First-principles data

The (001) surface of Sc3Ga2N5 [Immm] (7.7 Å film) was studied in r²SCAN, where its IP equals 2.97 eV.
tetragonal Ti₅Ga₃ [I4/mcm] was studied in r²SCAN, where its calculated bandgap equals 0.00 eV.
cubic PuRh₃(111) surface [Pm3̄m] (film thickness 9.1 Å) was studied in HSE06 (remark: doubtful: it includes the strain energy of another functional's geometry), where its specific surface energy equals 1.27 J/m².
Within PBEsol, tetragonal NiAu₄Zn₃(110) surface [P4/mmm] (film thickness 4.4 Å) (remark: doubtful) is found to have an average DOS within approximately ±0.2 eV of the Fermi level of 0.485 states/eV per atom.
Within PBEsol, a neutral In vacancy (site 6 of 8) in In8P5As3 [P3m1] (48-atom cell) (remark: doubtful: the moment doesn't fit the electron count, so bands are partly filled on this k-mesh) is found to have a total magnetization of the cell of 0.547 Bohr magnetons and a largest local spin magnetic moment μ_spin of 0.082 Bohr magnetons.
The (001) surface of Sc2W2C3 [C2/m] (10.3 Å film) was studied in LDA, where its average DOS within approximately ±0.2 eV of the Fermi level equals 0.664 states/eV per atom.
Within HSE12, the (11-20) surface of La2PtAl [R3m] (6.8 Å film) is found to have a calculated bandgap of 0.00 eV.
rhombohedral MnPt₂Sn₄(101̄1) surface [R3̄m] (film thickness 11.1 Å) was studied in PBEsol, where its magnetization M equals 0.53 μB per atom.
Br_S in tetragonal GeS₂ [I4̄2d] (sublattice concentration 1/32) was studied in PBEsol, where its total magnetization of the cell equals 1 Bohr magnetons and its largest local spin magnetic moment μ_spin equals 0.107 Bohr magnetons.
W substituting for Ti (site 3 of 3) in HfNbTi3C5 [R3m] (1 in 12) was studied in PET-OMat-S (machine-learned potential), where its substitutional energy equals 1.34 eV.
Within LDA, the (101) surface of La4Sc [I4/mmm] (10.7 Å film) is found to have a work function of 3.08 eV.
Cl_S (next to 4 Zn) in tetragonal Mg₂Zn₃S₄Se [I4̄m2] (sublattice concentration 1/12) was studied in PBEsol, where its substitutional energy equals 1.69 eV.
Within r²SCAN, V_Rh⁰ (site 3 of 3) in orthorhombic Sr₂Rh₅Ge₄ [Fmmm] (33-atom host supercell) is found to have a mean outward relaxation of the nearest neighbours around the defect of -0.002 Å and a maximum atomic displacement in the host lattice of 0.225 Å.
Within optB88-vdW, the (100) surface of alpha-WB [I41/amd] (7.8 Å film) is found to have a work function of 4.92 eV.
Within SOGGA11, V_Co⁰ (next to 6 Ag and 6 Co) in rhombohedral Co₂Ag₂Cu [R3m] (35-atom host supercell) is found to have an average DOS within approximately ±0.4 eV of the Fermi level of 1.040 states/eV per atom, a spin polarization P close to the Fermi level of -68.41 %, a total magnetization of the cell of 21.54 Bohr magnetons and a largest local spin magnetic moment μ_spin of 1.734 Bohr magnetons.
orthorhombic CoAsS [Pmn2₁] was studied in PBEsol, where its average DOS within approximately ±0.4 eV of the Fermi level equals 0.155 states/eV per atom.